Simulation summary

r²SCAN run on B1 Ta1(1 0 0) (No. 63), film 4.9 angstroms in thickness finished: near-Fermi-level density of states (DOS, window half-width ≈ 0.2 eV) = 0.594 states/eV per atom